{"formula": "intermetallic Ag₃Al", "sg": "P-6m2", "xc": "AM05", "remark": "doubtful: it includes the strain energy of another functional's geometry", "formation energy from the elements [eV/atom]": -0.07}
{"formula": "PbB₂Se₄", "sg": "I422", "case": "Se-site P (P_Se), substitution level 1/16", "xc": "DFT-LDA", "remark": "doubtful: it includes the strain energy of another functional's geometry", "substitution energy [eV]": 1.46}